formula; symmetry; system; method; remark; result
InGa2As2Bi; No. 156; on the lattice of InGa2As2Sb; SCAN; -; mean density of states in a window of roughly ±0.2 eV centred on E_F 0.152 states/eV per atom
TaTi3Si4; Pmmm; at 4.5 GPa; GGA-PBE; -; mean density of states in a window of roughly ±0.2 eV centred on E_F 0.578 states/eV per atom
YNi; No. 221; -; r²SCAN+rVV10; -; "mean density of states in a window of roughly ±0.2 eV centred on E_F 0.596 states/eV per atom; mean magnitude of the group velocity on the Fermi surface 6.951 10⁵ m/s"
Hf3W3Ga2; R32; +1.5% biaxial strain in the (0001) plane, other dimensions held; RPBE; -; mean density of states in a window of roughly ±0.2 eV centred on E_F 1.007 states/eV per atom
ordered NiGe0.25Si0.75; No. 6; -1% biaxial strain in the (001) plane; PW91; -; mean density of states in a window of roughly ±0.2 eV centred on E_F 0.288 states/eV per atom
Ti2CN; No. 166; -3% biaxial strain in the (0001) plane; LDA; -; mean density of states in a window of roughly ±0.2 eV centred on E_F 0.313 states/eV per atom
Ir2Ni2SiGe; P3m1; -; MS2; -; mean density of states in a window of roughly ±0.2 eV centred on E_F 0.646 states/eV per atom
AsGaAlSb3; Imm2; -; SCAN; -; mean density of states in a window of roughly ±0.2 eV centred on E_F 0.235 states/eV per atom
CrSbI; P-6m2; on the lattice of WSbI; optB88-vdW; -; "mean density of states in a window of roughly ±0.2 eV centred on E_F 0.879 states/eV per atom; spin polarization near E_F 10.20 %; maximum atom-resolved spin moment 3.195 Bohr magnetons"
ordered W0.5Mo0.5O3; No. 123; at 2.5 GPa; GGA-PBE; doubtful; mean density of states in a window of roughly ±0.2 eV centred on E_F 0.064 states/eV per atom
CdZn2OTe2; No. 8; -; GGA-PBEsol; -; mean density of states in a window of roughly ±0.2 eV centred on E_F 0.057 states/eV per atom
In3PSb2; No. 139; at 3 GPa; GGA-PBEsol; -; mean density of states in a window of roughly ±0.2 eV centred on E_F 0.558 states/eV per atom
HfAl; No. 187; -; revPBE; -; "mean density of states in a window of roughly ±0.2 eV centred on E_F 1.117 states/eV per atom; mean magnitude of the group velocity on the Fermi surface 3.659 10⁵ m/s"
BiSbS3; No. 71; at 6 GPa; rev-vdW-DF2; -; mean density of states in a window of roughly ±0.2 eV centred on E_F 0.316 states/eV per atom
Co2AgAl2; No. 166; -; LDA; -; "mean density of states in a window of roughly ±0.2 eV centred on E_F 0.910 states/eV per atom; spin polarization near E_F -53.40 %; maximum atom-resolved spin moment 1.120 Bohr magnetons"
FeNiP; No. 6; +1% biaxial strain in the (010) plane; GGA-PBE; doubtful; "mean density of states in a window of roughly ±0.2 eV centred on E_F 0.426 states/eV per atom; spin polarization near E_F -54.03 %"
Zr2NC; No. 166; on the lattice of Zr2NO; GGA-PBE; -; "mean density of states in a window of roughly ±0.2 eV centred on E_F 0.242 states/eV per atom; mean magnitude of the group velocity on the Fermi surface 8.365 10⁵ m/s"
Ge3C; No. 156; -2.4% uniaxial strain along [11-20]; LDA; -; mean density of states in a window of roughly ±0.2 eV centred on E_F 0.161 states/eV per atom
TaWCN; No. 25; -; GGA-PBE; -; mean density of states in a window of roughly ±0.2 eV centred on E_F 0.081 states/eV per atom
NbSSe; -; two-dimensional (2D) nanosheet, -1% biaxial strain in its plane; GGA-PBE; -; "mean density of states in a window of roughly ±0.2 eV centred on E_F 0.910 states/eV per atom; E(ε) − E(0) 2.984 meV per atom; mean in-plane 2D stress (positive = tensile) -1.367 N/m"
inverse perovskite La3InN; -; -1% biaxial strain in the (001) plane; LDA; -; mean density of states in a window of roughly ±0.2 eV centred on E_F 0.531 states/eV per atom
Ag7In3; No. 156; -2.25% biaxial strain in the (0001) plane, other dimensions held; LDA; -; "mean density of states in a window of roughly ±0.2 eV centred on E_F 0.304 states/eV per atom; mean in-plane normal stress in the tension-positive convention -6.655 GPa"
CoSi; P63/mmc; started as NiAs type; GGA-PBEsol; -; "mean density of states in a window of roughly ±0.2 eV centred on E_F 0.498 states/eV per atom; mean magnitude of the group velocity on the Fermi surface 5.286 10⁵ m/s; Voigt–Reuss–Hill shear modulus 48.24 GPa; modulus of elasticity (Hill average) 133.9 GPa; structural energy difference relative to the P213 form 275.2 meV per atom"
ordered Ta0.5Nb0.5Co3; No. 123; -; GGA-PBEsol; -; mean density of states in a window of roughly ±0.2 eV centred on E_F 0.922 states/eV per atom
β-MgPd3; -; -; r²SCAN; -; mean density of states in a window of roughly ±0.2 eV centred on E_F 0.891 states/eV per atom
NaCl-type HfC; -; -0.8% biaxial strain in the (001) plane; GGA-PBE; -; "mean density of states in a window of roughly ±0.2 eV centred on E_F 0.141 states/eV per atom; E(ε) − E(0) 2.895 meV per atom; mean in-plane normal stress in the tension-positive convention -4.717 GPa"
CSi7; No. 8; -1.5% biaxial strain in the (001) plane; GGA-PBE; -; mean density of states in a window of roughly ±0.2 eV centred on E_F 0.053 states/eV per atom
MoN; No. 194; -; PW91; -; mean density of states in a window of roughly ±0.2 eV centred on E_F 0.381 states/eV per atom
Al4SbN3; No. 8; -; WC; -; mean density of states in a window of roughly ±0.2 eV centred on E_F 0.248 states/eV per atom
ordered Ge0.875Sn0.125; No. 146; -; GFN1-xTB (tight binding); -; mean density of states in a window of roughly ±0.2 eV centred on E_F 0.343 states/eV per atom
CuBi; No. 194; -; LDA; -; "mean density of states in a window of roughly ±0.2 eV centred on E_F 0.389 states/eV per atom; mean magnitude of the group velocity on the Fermi surface 9.065 10⁵ m/s"
P; No. 64; -; optB86b-vdW; -; mean density of states in a window of roughly ±0.2 eV centred on E_F 0.027 states/eV per atom